Computed values

With r2SCAN, we obtain for Cd5HgS3TeSe2 in Cm a calculated band gap Eg of 0.62 eV.
Calculations on the (100) face of intermetallic CaAu2Al in Pnma, No. 62 (3.7 Å film) with r2SCAN yield a calculated band gap Eg of 0.00 eV.
Calculations on intermetallic Ta8V8Fe5Co3 in P422, No. 89 with HSE12 yield a calculated band gap Eg of 0.00 eV.
Calculations on the (10-11) face of scandium cobalt germanide (ScCo6Ge6) in P6/mmm, No. 191 (7.5 Å film) with r²SCAN+rVV10 yield a calculated band gap Eg of 0.00 eV.
With optB86b-vdW, we obtain for TaSnPtS6 in Cm a calculated band gap Eg of 0.00 eV.
Calculations on iridium cadmium silicide (Ir4Cd3Si) in Fmmm, No. 69 with r²SCAN-L yield a calculated band gap Eg of 0.00 eV.
With HSE06, we obtain for the (010) face of IrSbS in Pca2_1, No. 29 (6.0 Å film) a calculated band gap Eg of 0.79 eV.
With LDA, we obtain for the (001) face of RbIF in I4/mmm, No. 139 (10.3 Å film) a calculated band gap Eg of 0.00 eV.
With HSE06, we obtain for the (110) face of intermetallic NiAgAl2 in P4/mmm, No. 123 (8.2 Å film) a calculated band gap Eg of 0.00 eV.
Experiment gives bulk Ni2Si (Pnma) a band gap of 0 eV (metallic, no gap). Calculations on the (100) face of nickel silicide (Ni2Si) in P4/nmm, No. 129 (11.9 Å film) with HSE06 yield a calculated band gap Eg of 0.00 eV.
With PBEsol, we obtain for the (100) face of intermetallic Mn2Pt5Zn in Pbam, No. 55 (8.1 Å film) a calculated band gap Eg of 0.00 eV.
Calculations on a film with its surfaces parallel to the (010) planes of hafnium zinc silicide (Hf2ZnSi) (about 9 Å thick (on the ordered crystal's own axes)) with HSE03 yield a calculated band gap Eg of 0.00 eV.
Calculations on CdZnSi2As4 in I-4, No. 82 with LMBJ yield a calculated band gap Eg of 1.67 eV.
Calculations on the (010) face of intermetallic CrPd2Au6 in C2/m, No. 12 (4.0 Å film) with HSE06 (remark: not the ground state) yield a calculated band gap Eg of 0.00 eV.
Calculations on dreyerite (VBiO4) with TASK yield a calculated band gap Eg of 3.14 eV.
Calculations on the (100) face of Cd2SSe in Pmmn, No. 59 (7.8 Å film) with PBEsol (remark: doubtful: the gap is so narrow that the bands may be crossed or inverted) yield a calculated band gap Eg of 0.14 eV.
With r2SCAN, we obtain for sodium cadmium arsenide (NaCd4As3) in R-3m, No. 166 a calculated band gap Eg of 0.00 eV.
Calculations on the (010) face of Bi3PS3 in P2_1/m, No. 11 (4.1 Å film) with HSE06 yield a calculated band gap Eg of 1.60 eV.
With HSE06, we obtain for the (001) face of cesium indium bromide (CsInBr2) in C2/c, No. 15 (10.0 Å film) a calculated band gap Eg of 2.98 eV.
Calculations on lanthanum bismuth selenide (La3Bi2Se) in P-3m1, No. 164 with HSE06 yield a calculated band gap Eg of 0.00 eV.
Calculations on SrRu2GeAs in I4mm with HSE06 yield a calculated band gap Eg of 0.00 eV.
With rev-vdW-DF2, we obtain for the (101) face of rhodium silicide (Rh3Si) in I4/mcm, No. 140 (8.6 Å film) a calculated band gap Eg of 0.00 eV.
With r2SCAN, we obtain for the (100) surface of Sr2CoPtO6 in I4/m (5.2 Å film) a calculated band gap Eg of 0.00 eV.
With HSE06, we obtain for the (100) face of intermetallic Pt2Au in I4/mmm, No. 139 (8.4 Å film) a calculated band gap Eg of 0.00 eV.
With HSE06, we obtain for intermetallic Ni3Al2 in Fdd2, No. 43 a calculated band gap Eg of 0.00 eV.
Calculations on the (100) face of intermetallic ZrTi4Ir in C2/m, No. 12 (16.1 Å film) with HSE03 yield a calculated band gap Eg of 0.00 eV.
With HISS, we obtain for the (001) face of intermetallic FeZn2 in Cmcm, No. 63 (6.3 Å film) a calculated band gap Eg of 0.00 eV.
With LDA+SOC, we obtain for Hf4Cu4Ge2Si2Bi3Sb in Fmm2, No. 42 a calculated band gap Eg of 0.00 eV.
With LC-ωPBE, we obtain for hafnium manganese rhodium germanide (HfMnRhGe) in F-43m, No. 216 a calculated band gap Eg of 4.84 eV.
With HSE06, we obtain for the (10-11) face of intermetallic W7Ni6 in R-3m, No. 166 (4.1 Å film) a calculated band gap Eg of 0.00 eV.
Calculations on a (010) film of Mg2BN2Br (about 10 Å thick) with HISS yield a calculated band gap Eg of 4.04 eV.
Calculations on the (110) surface of BeSiSb2 in I-42d (6.1 Å film) with r2SCAN yield a calculated band gap Eg of 0.00 eV.